Simulation summary

AuAgY2 [Fm-3m, no. 225]
functional: DFT-PBEsol
formation energy per atom: -0.61 eV/atom